copper palladium indium sulfide (Cu7Pd24InS14) (space group Cm) by DFT-r2SCAN => net spin moment 0.00 μ_B/atom
ditellurium pentoxide (space group P2_1) by DFT-HSE06 => calculated band gap 3.22 eV
barium tantalum molybdenum arsenide (BaTa18Mo16As4) (space group P4/mmm) by r²SCAN+rVV10 => bulk modulus 172 GPa
CsHf11Bi3 intermetallic (space group P-3m1) by DFT-r2SCAN => elastic shear modulus 16 GPa, Young's modulus 42 GPa